First-principles data

- O vacancy decorated with 2 F atoms near the amorphous HfO2/amorphous In2O3 interface, at a depth of 2.0 Å in amorphous HfO2 from interface 1: r²SCAN (remark: one site in one model; a lower structure may be missing; not checked against measurements) E_bind (>0 if bound) with respect to 2 separate F_i at 5.1 Å inside a-HfO2, EF at the a-In2O3 valence-band maximum 3.54 eV, binding energy (positive if bound) relative to 2 separate atoms of interstitial F 5.1 Å into the amorphous HfO2, Fermi level at mid-gap of amorphous In2O3 3.28 eV, E_bind (>0 if bound) with respect to 2 separate F_i at 5.1 Å inside a-HfO2, EF at the a-In2O3 conduction-band minimum 3.28 eV